r2SCAN+D3(BJ) gives Na6CdBr8 (Fm-3m) a ν (Hill average) of 0.247, a longitudinal wave speed c_L in a polycrystal of 3.219 km/s, a transverse elastic wave velocity in the polycrystal of 1.866 km/s and an elastic Debye temperature θ_D of 205.8 K.
PBE+D3(BJ) predicts that Hf2S2SeTe (Pm) (-1% strain applied along the [010] axis) (remark: doubtful: the average over energy may be far from the value at the Fermi level itself, and can even change the other way) has a DOS near E_F (about ±0.4 eV) of 0.331 states/eV per atom.
WC predicts that HfMnGe (P-62m) (remark: doubtful: the result may owe much to the strain of another method's geometry) has a DOS near E_F (about ±0.2 eV) of 0.958 states/eV per atom, a spin polarization near the Fermi level of -42.74 % and a maximum site-projected spin moment of 1.762 μB.
PBE+D3(BJ) gives Sn2S3Te (P3m1) ((0001)-plane biaxial strain: -2.4%) a lattice parameter a of 3.657 Å, a cell length c of 24.74 Å, a theoretical density of 5.347 g/cc, a nearest-neighbor distance averaged over all atoms of 2.642 Å, a minimum distance from Sn to its nearest neighbors of 2.576 Å and a longest Sn bond length in the first coordination shell of 2.943 Å.
r²SCAN gives HfTa2WC4 (R3m) ((0001)-plane biaxial strain: -2%) a calculated bandgap of 0.00 eV.
revPBE+D3(BJ) gives Cu3In5Sn3Sb (Amm2) (-0.8% strain applied along the [010] axis) a volume of 23.3 Å³/atom.
PET-MAD-S 1.6 (machine-learned potential) predicts that Ga3Al2P2Sb3 (Imm2) has a ΔH_f of -0.32 eV/atom.
vdW-DF2 gives Ba2BiTaO6 (Pmm2) ((100)-plane biaxial strain: +3%) a volume of 19.9 Å³/atom.